Simulation summary

HSE gives a pair made of an O interstitial defect and a N interstitial defect in 4H-silicon carbide (4H polytype, charge +2, spin 1/2, about Cs symmetry, nucleus: C with 4 Si at 1.77 to 1.91 Å, 2.78 Å from the atom with the most spin, mean of 2 alike) a principal ¹³C hyperfine value (smallest in size) of 13.7 MHz, a principal ¹³C hyperfine value (middle in size) of 14.0 MHz, a principal ¹³C hyperfine value (largest in size) of 22.7 MHz and a core-polarization part of the isotropic ¹³C hyperfine coupling of -2.73 MHz.